First-principles data

amorphous 3:1:2 indium-gallium-zinc oxide, In atom (bonded to 5 O; 3.77 Å from the defect) at interstitial H (charge -1; as H on metal; nearest metals In at 1.8 Å, In at 2.0 Å, In at 2.8 Å, In at 3.0 Å and In at 3.4 Å)
functional: HSE06 on r²SCAN geometries
remark: such values missed their lab check, which had only other elements; a learned potential made the glass; usually not the lowest form at this charge; includes a lasting rearrangement of the glass; the sign means little, as η is near 1
quadrupole coupling C_Q of ¹¹⁵In: -133 MHz

otherwise H-covered Si(001)-2×1, reaction SiHCl3(g) → SiHCl2* + Cl* (dissociative adsorption) at neighbouring atoms of two dimers in one row (bare Si and bare Si), 2.36 nm² cell
functional: RPBE//r²SCAN+rVV10
remark: r2SCAN+rVV10 missed its lab check on barriers
activation barrier (from the adsorbed state): 0.29 eV
transition-state energy (relative to the separated reactants): 0.54 eV
reverse barrier: 2.35 eV
overall barrier (largest rise from any state to a later one): 0.54 eV

rhombohedral ZnInGaO$_{4}$ [R3m, rhombohedral], B replacing In (B$_{\mathrm{In}}$), host modeled as ordered, neutral charge state, relaxed off-site geometry similar to B_i + neighboring vacancy, 1E20 defects/cc, directional avg.
functional: r²SCAN + T-matrix and Boltzmann transport
remark: this method missed its lab check; the real, disordered material conducts heat much less well
lattice thermal conductivity at 200 K: 26.2 W/(m K)
lattice thermal conductivity at 400 K: 13.1 W/(m K)
lattice thermal conductivity at 600 K: 8.95 W/(m K)

O on Se's site in free-standing monolayer SnSe (puckered)
functional: dielectric-dependent range-separated hybrid r²SCAN
remark: one charge is never the lowest in HSE06 (negative U); such values missed their lab check
transition level above valence band (+1/0): -0.16 eV
transition level below conduction band (+1/0): 2.35 eV
transition level relative to the vacuum level (+1/0): -5.24 eV
transition level above valence band (-1/-2): 1.87 eV
transition level below conduction band (-1/-2): 0.32 eV
transition level relative to the vacuum level (-1/-2): -3.21 eV

Si-H bond cleavage in Si(GeH$_{3}$)$_{2}$F-H (SiGe cluster model) by aqueous HF$_{2}$⁻, 3 additional explicit H₂O, etchant at 1 mol L⁻¹, associative reaction path
functional: ωB97M-V/SMD//B3LYP-D4
remark: this method missed its lab check; no saddle was found, so a constrained structure stands in for it
Gibbs energy of the first transition state relative to the separated reactants (Si-F forms and H transfer, 25 °C): 26.6 kJ/mol

Ru(0001) (clean surface), surface Ru atom (bonded to 9 Ru, and to Al and C of the adsorbate; 0.1 Å above the adsorbate-free surface's top heavy atom; one of 2 alike) beside intact adsorbed AlMe2(OiPr), θ = 0.99 nm⁻²
functional: PBEsol ΔSCF on r²SCAN+rVV10 geometries
remark: its lab check passed, but had no case like this; at best metastable, as a reacted form is lower
core-level Ru 3d5/2 binding energy (from the Fermi level, calibrated to one measured line): 279.72 eV
core-level Ru 3d5/2 binding-energy shift (relative to the substrate's own line): -0.27 eV

OH-covered monoclinic HfO$_{2}$($\bar{1}$11) (2.3 terminal OH nm⁻², 2.3 bridging OH nm⁻²), band of the rock of CH3 bonded to O (6 modes per cell) at the reacting site after the step O-H* + Hf(OMe)4 → O-Hf(OMe)3* + MeOH, simulation cell of 1.3 nm²
functional: DFT-PBEsol
remark: such values missed their lab check in r2SCAN+rVV10; the product may have lower forms
harmonic wavenumber (intensity-weighted mean): 1148 cm-1

cubic BAs [F$\bar{4}$3m, cubic], Si replacing B (Si$_{\mathrm{B}}$), q = +1, defect density 1×10²⁰ cm⁻³, without phonon-carrier scattering
functional: PBEsol (partly with r²SCAN force constants) + T-matrix and Boltzmann transport
remark: the same calculation in r2SCAN missed its lab check on dopants that give free carriers
mean phonon-defect scattering rate from the mass change alone (1.5 THz): 0.014 ns⁻¹
mean phonon-defect scattering rate from the mass change alone (2 THz): 0.046 ns⁻¹
mean phonon-defect scattering rate from the mass change alone (3 THz): 0.31 ns⁻¹
mean phonon-defect scattering rate from the mass change alone (4 THz): 1.9 ns⁻¹
mean phonon-defect scattering rate from the mass change alone (6 THz): 2.6 ns⁻¹
mean phonon-defect scattering rate from the mass change alone (8 THz): 0.62 ns⁻¹

α-Al$_{2}$O$_{3}$ [R$\bar{3}$c, rhombohedral], vacancy–Mg complex (Va$_{\mathrm{Al}}$–Mg$_{\mathrm{Al}}$), charge -1, spin 1/2, about C1 symmetry, nucleus: O with 4 Al at 1.85 to 2.08 Å, 2.28 Å from the atom with the most spin
functional: hybrid DFT (HSE06)
remark: the ground state is unsure
isotropic ¹⁷O hyperfine coupling a: -35.9 MHz
axial ¹⁷O hyperfine coupling b (A∥ = a + 2b): -24.5 MHz
quadrupole coupling eQVzz/h of ¹⁷O: 3.47 MHz
field-gradient asymmetry η: 0.70
net spin on the atom (in its Voronoi cell): 0.140 electrons
net s spin on the atom (in its PAW sphere): 0.005 electrons

the reaction Ti(CH3CH(CH3)O)* + H* → Ti* + CH3CH(CH3)OH* on Si-terminated C49-TiSi2(021) (axes a < c < b)
functional: harmonic transition-state theory on RPBE//rev-vdW-DF2
remark: only an estimate, as no saddle converged
log10 of the forward rate constant in s⁻¹ (200 °C, per site at unit coverages): -11.7
log10 of the forward rate constant in s⁻¹ (300 °C, per site at unit coverages): -7.4
log10 of the forward rate constant in s⁻¹ (400 °C, per site at unit coverages): -4.4
log10 of the backward rate constant in s⁻¹ (300 °C, per site at unit coverages): 10.0

hexagonal LuRh$_{3}$B$_{2}$ [P6/mmm, hexagonal]
functional: DFT (r2SCAN)
remark: not checked against measurements
ballistic conductance per area (across the (0001) plane): 0.978 ×10¹⁵ S/m²
ballistic conductance per area (across the (10-10) plane): 0.321 ×10¹⁵ S/m²
ballistic conductance per area (across the (11-20) plane): 0.326 ×10¹⁵ S/m²
ballistic conductance per area (across the (10-11) plane): 0.835 ×10¹⁵ S/m²
ballistic conductance per area (mean over all planes): 0.596 ×10¹⁵ S/m²

one Ga atom on free-standing pristine monolayer GaSe, where it lands
functional: r²SCAN+rVV10
Bader charge of Ga: 0.45 e
Hirshfeld moment of Ga: 0.28 μB
net spin moment: 1 μB
shortest Ga-Se distance: 2.86 Å